Within r2SCAN meta-GGA, an O atom (bonded to 2 In and 2 Ga; 3.71 Å from the defect) at interstitial H (charge -1; as H on metal; nearest metals Zn at 1.6 Å, Zn at 1.8 Å, Zn at 2.9 Å, In at 3.3 Å and Ga at 3.5 Å) in non-crystalline In–Ga–Zn oxide with [In]:[Ga]:[Zn] = 1:2:1 (remark: not checked against measurements; a learned potential made the glass; usually not the lowest form at this charge; includes a lasting rearrangement of the glass; without the cell's charged background, about 0.2 eV higher per unit of positive charge; with the core hole its sign may differ) is found to have an O 1s binding energy shift in the initial-state approximation, relative to the O mean in the pristine film of 0.20 eV and an initial-state ΔBE(O 1s) vs. the same atom without the defect of -0.03 eV.
A vanadium atom occupying a Si lattice site next to a F atom occupying a C lattice site in 4H-silicon carbide (P63mc, #186) (4H polytype, charge -1, spin 3/2, on the hexagonal site of Si and the quasi-cubic site of C, about Cs symmetry, nucleus: V with 1 F at 1.97 Å and 3 C at 2.04 to 2.13 Å, part of the defect and with the most spin) was studied in r2SCAN on HSE06 geometries, where its net unpaired spin inside the atomic Voronoi polyhedron equals 2.171 electrons.
Within PBE0-D3(BJ)//ωB97X-D3(BJ), the gas-phase dissociative ionization e⁻ + Ni(OH)(dmamp) → Ni(dmamp) + OH⁺ + 2 e⁻ (dmamp: 1-dimethylamino-2-methyl-2-propoxo) (remark: not checked against measurements) is found to have a 0 K thermochemical threshold energy of 17.10 eV.
Within r2SCAN on r2SCAN+rVV10 geometries, a surface Si atom (bonded to 3 Si, and to C of the adsorbate; 1.7 Å below the adsorbate-free surface's top heavy atom; one of 2 alike) beside reacted hexafluorobutadiene (turned into C4H4F6N2 (with H4N2 from the slab, on Si)) on Si(100)-(2×1) with one NH2 and one H coadsorbed on each dimer in a non-alternating arrangement along the row (adsorbate coverage of 0.85 per nm²) (remark: other products may be lower) is found to have an atoms-in-molecules (AIM) charge on Si in the ground state of 0.52 e, a final-state Bader charge of Si, including the core-hole charge of -0.74 e and a peak-to-peak variation of the initial-state silicon 2p3/2 shift among like atoms of 0.08 eV.